Computed values

theta-Al2O3 [C2/m], F on O's site next to a vacancy of Al, in its lowest form at each charge
functional: DD-r2SCAN
remark: the supercell may bias an open shell's anisotropy; not checked against measurements
slope of the formation energy with tensile biaxial strain in the (001) plane (charge -1, Fermi level at the valence band top): 199 meV/%
slope of the formation energy with tensile strain under uniaxial stress along [100] (charge -1, Fermi level at the valence band top): 7 meV/%

α-quartz SiO2 [P3221], As on Si's site next to B on Si's site, in its lowest form at each charge
functional: HSE06
remark: the supercell may bias an open shell's anisotropy; not checked against measurements
slope of the formation energy with tensile biaxial strain in the (001) plane (charge +1, Fermi level at the valence band top): 79 meV/%
slope of the formation energy with tensile strain under uniaxial stress along [100] (charge +1, Fermi level at the valence band top, minimum over orientations): 34 meV/%
slope of the formation energy with tensile strain under uniaxial stress along [100] (charge +1, Fermi level at the valence band top, maximum over orientations): 43 meV/%

disilicon dinitride oxide [Cmc2₁], H–vacancy complex (Hᵢ–V_O), ground-state configuration in each charge state
functional: r²SCAN
remark: the supercell may bias an open shell's anisotropy; not checked against measurements
slope of the formation energy with tensile biaxial strain in the (001) plane (charge -2, Fermi level at the valence band top): 11 meV/%
slope of the formation energy with tensile strain under uniaxial stress along [100] (charge -2, Fermi level at the valence band top): 19 meV/%

HfO2 [Pca21], C on O's site, in its lowest form at each charge
functional: DD-r2SCAN
remark: the supercell may bias an open shell's anisotropy; not checked against measurements
slope of the formation energy with tensile biaxial strain in the (001) plane (charge -1, Fermi level at the valence band top): -175 meV/%
slope of the formation energy with tensile strain under uniaxial stress along [100] (charge -1, Fermi level at the valence band top): -45 meV/%

indium gallium zinc oxide [P2/m], vacancy–Sn complex (V_In–Sn_In), cation-ordered supercell, global-minimum configuration found per charge state
functional: HSEsol
remark: the supercell may bias an open shell's anisotropy; not checked against measurements
slope of the formation energy with tensile biaxial strain in the (001) plane (charge -1, Fermi level at the valence band top): 54 meV/%
slope of the formation energy with tensile strain under uniaxial stress along [100] (charge -1, Fermi level at the valence band top): 24 meV/%

cubic Y2O3 [Ia-3], F on O's site next to F on O's site, in its lowest form at each charge
functional: DD-r2SCAN
remark: the supercell may bias an open shell's anisotropy; not checked against measurements
slope of the formation energy with tensile biaxial strain in the (001) plane (charge -1, Fermi level at the valence band top, minimum over orientations): -111 meV/%
slope of the formation energy with tensile biaxial strain in the (001) plane (charge -1, Fermi level at the valence band top, maximum over orientations): -74 meV/%
slope of the formation energy with tensile strain under uniaxial stress along [110] (charge -1, Fermi level at the valence band top, minimum over orientations): -52 meV/%
slope of the formation energy with tensile strain under uniaxial stress along [110] (charge -1, Fermi level at the valence band top, maximum over orientations): -20 meV/%

beta-trisilicon tetranitride [P6₃/m], B–B complex (B_Si–B_Si), ground-state configuration in each charge state
functional: HSE06
remark: the supercell may bias an open shell's anisotropy; not checked against measurements
slope of the formation energy with tensile biaxial strain in the (001) plane (charge -1, Fermi level at the valence band top): 290 meV/%
slope of the formation energy with tensile strain under uniaxial stress along [100] (charge -1, Fermi level at the valence band top, minimum over orientations): 76 meV/%
slope of the formation energy with tensile strain under uniaxial stress along [100] (charge -1, Fermi level at the valence band top, maximum over orientations): 94 meV/%

monoclinic gallium sesquioxide, Ga-site Zn, ground-state configuration in each charge state
functional: DD-r2SCAN
remark: the supercell may bias an open shell's anisotropy; not checked against measurements
slope of the formation energy with tensile biaxial strain in the (001) plane (charge 0): -61 meV/%
slope of the formation energy with tensile strain under uniaxial stress along [100] (charge 0): -9 meV/%